HSE06 with PBE spin-orbit shift and PBE potential alignment gives AlGaAs2 on GaAs at −0.5% strain, cation first (remark: positive if it keeps its carrier in the second material) a valence-band offset ΔEv of 0.282 eV and a conduction band edge offset of 0.185 eV.